Within r2SCAN, LaB2O4Cl (P-1) is found to have an avg. Bader vol. (La) of 18.3 Å^3, an avg. Bader vol. (B) of 1.5 Å^3, an avg. Bader vol. (O) of 14.2 Å^3 and an avg. Bader vol. (Cl) of 29.4 Å^3.

Within r2SCAN+U, 12R-Mn$_{3}$CeBa$_{4}$O$_{12}$ is found to have an avg. Bader vol. (Ba) of 22.7 Å^3, an avg. Bader vol. (Ce) of 14.7 Å^3, an avg. Bader vol. (Mn) of 6.6 Å^3 and an avg. Bader vol. (O) of 13.0 Å^3.

Within r2SCAN, Y$_{2}$Si (P-62m, no. 189) is found to have an avg. Bader vol. (Y) of 19.6 Å^3 and an avg. Bader vol. (Si) of 37.0 Å^3.

MnAgAs$_{2}$O$_{7}$ (C2, no. 5) was studied in r2SCAN+U, where its avg. Bader vol. (Ag) equals 17.2 Å^3, its avg. Bader vol. (Mn) equals 8.2 Å^3, its avg. Bader vol. (As) equals 7.7 Å^3 and its avg. Bader vol. (O) equals 13.9 Å^3.

TaMoO4 (I41md) was studied in r2SCAN+U, where its avg. Bader vol. (Ta) equals 9.2 Å^3, its avg. Bader vol. (Mo) equals 11.4 Å^3 and its avg. Bader vol. (O) equals 12.3 Å^3.

Within r2SCAN, CrGaTl$_{2}$O$_{6}$ (C2/m, no. 12) is found to have an avg. Bader vol. (Tl) of 15.3 Å^3, an avg. Bader vol. (Ga) of 6.9 Å^3, an avg. Bader vol. (Cr) of 7.5 Å^3 and an avg. Bader vol. (O) of 11.1 Å^3.

InPdEu (P-62m, no. 189) was studied in r2SCAN, where its avg. Bader vol. (Eu) equals 20.2 Å^3, its avg. Bader vol. (Pd) equals 25.8 Å^3 and its avg. Bader vol. (In) equals 24.7 Å^3.

Within r2SCAN+U+rVV10, Cs2NiCl6 (Fm-3m) is found to have an avg. Bader vol. (Cs) of 34.2 Å^3, an avg. Bader vol. (Ni) of 8.4 Å^3 and an avg. Bader vol. (Cl) of 28.9 Å^3.

Within r2SCAN, K$_{2}$PdN$_{4}$O$_{12}$ (P2$_{1}$/c, no. 14) is found to have an avg. Bader vol. (K) of 20.5 Å^3, an avg. Bader vol. (Pd) of 19.0 Å^3, an avg. Bader vol. (N) of 5.8 Å^3 and an avg. Bader vol. (O) of 15.5 Å^3.

CsPuTe2 (R-3m) was studied in r2SCAN+rVV10, where its avg. Bader vol. (Cs) equals 40.7 Å^3, its avg. Bader vol. (Pu) equals 23.8 Å^3 and its avg. Bader vol. (Te) equals 49.4 Å^3.

SnAu$_{5}$Sr$_{6}$ (Immm, no. 71) was studied in r2SCAN, where its avg. Bader vol. (Sr) equals 19.8 Å^3, its avg. Bader vol. (Au) equals 36.6 Å^3 and its avg. Bader vol. (Sn) equals 41.6 Å^3.

Within r2SCAN, Zn$_{5}$Cu$_{4}$Ta (P4/mmm, no. 123) is found to have an avg. Bader vol. (Ta) of 16.6 Å^3, an avg. Bader vol. (Cu) of 12.7 Å^3 and an avg. Bader vol. (Zn) of 12.7 Å^3.

Within r2SCAN, ZnPt$_{6}$Ni$_{8}$ (P-1, no. 2) is found to have an avg. Bader vol. (Ni) of 10.4 Å^3, an avg. Bader vol. (Pt) of 16.6 Å^3 and an avg. Bader vol. (Zn) of 10.0 Å^3.

GaRhRuFe (F-43m, no. 216) was studied in r2SCAN, where its avg. Bader vol. (Fe) equals 10.0 Å^3, its avg. Bader vol. (Ru) equals 16.1 Å^3, its avg. Bader vol. (Rh) equals 16.1 Å^3 and its avg. Bader vol. (Ga) equals 11.0 Å^3.

Within r2SCAN, V3Al (P21/m) is found to have an avg. Bader vol. (V) of 13.5 Å^3 and an avg. Bader vol. (Al) of 15.1 Å^3.

C2H6O6S2Zn (Cc) was studied in r2SCAN+rVV10, where its avg. Bader vol. (Zn) equals 9.0 Å^3, its avg. Bader vol. (H) equals 4.6 Å^3, its avg. Bader vol. (C) equals 8.0 Å^3, its avg. Bader vol. (O) equals 15.0 Å^3 and its avg. Bader vol. (S) equals 14.4 Å^3.

Within r2SCAN, Sr2PdZnN (P21/m) is found to have an avg. Bader vol. (Sr) of 19.8 Å^3, an avg. Bader vol. (Pd) of 34.9 Å^3, an avg. Bader vol. (Zn) of 18.8 Å^3 and an avg. Bader vol. (N) of 19.2 Å^3.

Within r2SCAN, GaPtScSi (Cmc2$_{1}$, no. 36) is found to have an avg. Bader vol. (Sc) of 11.0 Å^3, an avg. Bader vol. (Pt) of 23.3 Å^3, an avg. Bader vol. (Ga) of 15.1 Å^3 and an avg. Bader vol. (Si) of 15.2 Å^3.

Ce4N2Te2S (C2/m) was studied in r2SCAN, where its avg. Bader vol. (Ce) equals 21.2 Å^3, its avg. Bader vol. (N) equals 15.8 Å^3, its avg. Bader vol. (Te) equals 42.4 Å^3 and its avg. Bader vol. (S) equals 27.2 Å^3.

Within r2SCAN+U, CuCd(AsO4)(OH) (Pnma) is found to have an avg. Bader vol. (Cu) of 8.9 Å^3, an avg. Bader vol. (Cd) of 14.6 Å^3, an avg. Bader vol. (H) of 1.3 Å^3, an avg. Bader vol. (As) of 7.8 Å^3 and an avg. Bader vol. (O) of 13.2 Å^3.

Within r2SCAN+U, TiMg$_{14}$CaO$_{16}$ (P4/mmm, no. 123) is found to have an avg. Bader vol. (Ca) of 9.7 Å^3, an avg. Bader vol. (Mg) of 4.6 Å^3, an avg. Bader vol. (Ti) of 9.6 Å^3 and an avg. Bader vol. (O) of 14.3 Å^3.

Ga2S3 (I41md) was studied in r2SCAN+rVV10, where its avg. Bader vol. (Ga) equals 12.5 Å^3 and its avg. Bader vol. (S) equals 31.4 Å^3.

Within r2SCAN, HfPtSr$_{2}$O$_{6}$ (P2$_{1}$/c, no. 14) is found to have an avg. Bader vol. (Sr) of 15.9 Å^3, an avg. Bader vol. (Pt) of 12.0 Å^3, an avg. Bader vol. (Hf) of 9.6 Å^3 and an avg. Bader vol. (O) of 12.7 Å^3.

Ni6AsTe2 (I4mm) was studied in r2SCAN, where its avg. Bader vol. (Ni) equals 11.2 Å^3, its avg. Bader vol. (As) equals 14.4 Å^3 and its avg. Bader vol. (Te) equals 24.6 Å^3.

Within r2SCAN, Zr$_{2}$HfLi$_{6}$N$_{6}$ (P-31m, no. 162) is found to have an avg. Bader vol. (Li) of 2.9 Å^3, an avg. Bader vol. (Hf) of 10.6 Å^3, an avg. Bader vol. (Zr) of 10.7 Å^3 and an avg. Bader vol. (N) of 16.8 Å^3.

Within r2SCAN, SrLaMgZn (F-43m) is found to have an avg. Bader vol. (Sr) of 22.0 Å^3, an avg. Bader vol. (La) of 32.3 Å^3, an avg. Bader vol. (Mg) of 31.7 Å^3 and an avg. Bader vol. (Zn) of 36.4 Å^3.

In$_{2}$Pb$_{2}$Si$_{2}$O$_{9}$ (Pna2$_{1}$, no. 33) was studied in r2SCAN, where its avg. Bader vol. (Pb) equals 25.2 Å^3, its avg. Bader vol. (In) equals 11.7 Å^3, its avg. Bader vol. (Si) equals 2.8 Å^3 and its avg. Bader vol. (O) equals 15.1 Å^3.

Within r2SCAN, Ga$_{2}$Au$_{2}$ZrMg (P-6m2, no. 187) is found to have an avg. Bader vol. (Mg) of 6.3 Å^3, an avg. Bader vol. (Zr) of 14.6 Å^3, an avg. Bader vol. (Au) of 26.6 Å^3 and an avg. Bader vol. (Ga) of 17.4 Å^3.

Zr4CSb2P (P-3m1) was studied in r2SCAN, where its avg. Bader vol. (Zr) equals 14.3 Å^3, its avg. Bader vol. (C) equals 17.1 Å^3, its avg. Bader vol. (Sb) equals 30.1 Å^3 and its avg. Bader vol. (P) equals 22.6 Å^3.

SnTi$_{3}$O$_{7}$ (P2$_{1}$/m, no. 11) was studied in r2SCAN, where its avg. Bader vol. (Ti) equals 7.0 Å^3, its avg. Bader vol. (Sn) equals 19.6 Å^3 and its avg. Bader vol. (O) equals 13.1 Å^3.

Within r2SCAN+U, CoLi$_{6}$Cl$_{8}$ Suzuki phase is found to have an avg. Bader vol. (Li) of 3.6 Å^3, an avg. Bader vol. (Co) of 10.4 Å^3 and an avg. Bader vol. (Cl) of 29.4 Å^3.

C$_{7}$H$_{10}$N$_{2}$O (Pca2$_{1}$, no. 29) was studied in r2SCAN+rVV10, where its avg. Bader vol. (C) equals 9.4 Å^3, its avg. Bader vol. (H) equals 5.4 Å^3, its avg. Bader vol. (O) equals 16.1 Å^3 and its avg. Bader vol. (N) equals 13.7 Å^3.